When Al6MnSi2 (P-62m) is calculated with GGA-PBEsol, the volume per atom is 15 Å³/atom.

When V2Au3 (P4/nmm) is calculated with GGA-PBEsol (remark: not the ground state), the near-Fermi-level density of states (DOS, window half-width ≈ 0.4 eV) is 0.987 states/eV per atom, the spin polarization near the Fermi level is 32.38 % and the largest on-site spin moment is 1.516 Bohr magnetons.

When TaGaBaO5 (C2/c) is calculated with GGA-PBEsol, the volume per atom is 14 Å³/atom.

When a neutral Cu interstitial defect in ZnCs2Si (Cmcm) (supercell of 32 atoms) is calculated with HSE, the calculated widest gap in the density of states around E_F is 0.583 eV, the calculated energy gap between occupied and unoccupied states is 0.583 eV, the total magnetic moment per cell is 1 Bohr magnetons and the largest on-site spin moment is 0.057 Bohr magnetons.

When Ni4K2TeSe3 (Amm2) is calculated with SevenNet-0 (machine-learned potential) (remark: doubtful: it relaxed to a cell whose proportions differ from the given one's by over 8%), the bulk elastic modulus is 26 GPa.

When a (100) slab of Ga2Ca2Sr (P4/mbm) (thickness t = 12.3 Å) is calculated with MACE-MPA-0 (machine-learned potential), the E_surf is 0.6 J m⁻².

When a (010) slab of Sc6GeS5 (C2/m) (thickness t = 16.5 Å) is calculated with optB86b-vdW, the near-Fermi-level density of states (DOS, window half-width ≈ 0.2 eV) is 0.536 states/eV per atom.

We ran r²SCAN on Sr4Ba2N3H3 (C2/m) and found that its volume per atom is 21 Å³/atom.

When a neutral N vacancy (4-fold site) in SrHf2N3 (Immm) (30-atom cell, from the pure elements) is calculated with r2SCAN+SOC (remark: doubtful: it includes the strain energy of another functional's geometry), the ΔE_f is 4.2 eV.

When a neutral Nb-on-Fe antisite in Nb4FeP (P4/mcc) (24-atom cell) is calculated with LAK, the near-Fermi-level density of states (DOS, window half-width ≈ 0.4 eV) is 0.889 states/eV per atom.

We ran r²SCAN on Pd substituting for Si (site 2 of 4) in SiO2 (P1) (1 in 8) and found that its average of the 4 shortest interatomic distances from the doping site is 1.949 Å and its relative change in volume per atom is -7.074 %.

When Ca3Ba3As4P2 (R32) is calculated with MACE-MPA-0 (machine-learned potential), the bulk elastic modulus is 37 GPa.

When a (100) slab of CoCaSb2 (P4/nmm) (thickness t = 8.5 Å) is calculated with vdW-DF, the magnetic moment per atom is 0.1 μB per atom.

When a neutral missing In atom (site 2 of 4) in In4P3Sb (P1) (32-atom supercell, referenced to the pure elements) is calculated with AM05 (remark: doubtful: it includes the strain energy of another functional's geometry), the ΔE_f is 2.2 eV.

We ran rVV10 on CrV2S6 (C2/m) and found that its min. optical phonon freq. at Γ (imag. as negative) is -73.64 cm-1.

We ran MACE-MPA-0 (machine-learned potential) on WMoRh2O10 (Pmm2) and found that its maximum phonon frequency at Γ (simulation cell) is 751.0 cm-1.

We ran WC on CdCoO2 (P4/mmm) (remark: doubtful: it includes the strain energy of another functional's geometry) and found that its ΔE_mix vs. Fm-3m CdO and Fm-3m CoO is 179.4 meV/atom.

When the (110) surface of Mg3Zn2In (P4/mmm) (6.9 Å film) is calculated with HISS, the calculated electronic band gap is 0.0 eV.

When Ru4NbY3 (P4/mmm) is calculated with HSEsol, the near-Fermi-level density of states (DOS, window half-width ≈ 0.4 eV) is 0.334 states/eV per atom.

When a (100) slab of Pt2Co (I4/mmm) (thickness t = 5.4 Å) is calculated with HISS (remark: doubtful: it includes the strain energy of another functional's geometry), the E_surf is 2.1 J m⁻².

When a neutral missing Pt atom in AgPt4Ca (F-43m) (24-atom supercell, referenced to the pure elements) is calculated with rev-vdW-DF2 (remark: doubtful: it includes the strain energy of another functional's geometry), the ΔE_f is 1.8 eV.

We ran HISS+SOC on a (110) slab of Ga3PAs2 (C222_1) (thickness t = 10.6 Å) and found that its calculated electronic band gap is 1.7 eV.

When a Zr-for-Yb substitution in TlPdYb (P31m) (substitution level 1/9) is calculated with PET-OMat-S (machine-learned potential), the ΔE_sub is 0.8 eV.

When NiCu3Se4 (P-43m) is calculated with HSE, the volume per atom is 22 Å³/atom.

When a neutral F interstitial defect in NaO (Cmce) (supercell of 32 atoms) is calculated with r2SCAN+D3(BJ), the calculated widest gap in the density of states around E_F is 3.139 eV and the calculated energy gap between occupied and unoccupied states is 0.000 eV.

We ran HSEsol on Zr4Se3S (I4mm) (remark: doubtful: it includes the strain energy of another functional's geometry) and found that its ΔE_mix vs. P4/nmm ZrS and P4/nmm ZrSe is 11.61 meV/atom.

When Ru5VTa2 (Pbam) is calculated with r²SCAN, the near-Fermi-level density of states (DOS, window half-width ≈ 0.4 eV) is 0.495 states/eV per atom.

We ran LAK on the neutral Mg self-interstitial in Mg2CaAsSb (P3m1) (supercell of 45 atoms) and found that its total magnetic moment per cell is 0.000 Bohr magnetons and its largest on-site spin moment is 0.000 Bohr magnetons.

We ran GGA-PBEsol on a neutral Sb vacancy in Ba5SbP2 (Fmmm) (32-atom cell, from the pure elements) and found that its ΔE_f is 3.5 eV.

We ran r²SCAN on a neutral Rh-on-Au antisite in Mg2RhAu (Fm-3m) (32-atom cell) and found that its average nearest-neighbor outward relaxation at the defect site is -0.068 Å and its displacement d_max of the most displaced host atom is 0.068 Å.

When a neutral He interstitial defect in ZnPt6W (P4/mmm) (32-atom supercell, referenced to the pure elements) is calculated with r2SCAN+SOC (remark: doubtful: it includes the strain energy of another functional's geometry), the ΔE_f is 4.4 eV.

When P substituting for B (site 2 of 3) in Mg2Al3B10 (P6/mmm) (2.5% P) is calculated with r2SCAN+D4, the near-Fermi-level density of states (DOS, window half-width ≈ 0.4 eV) is 0.091 states/eV per atom.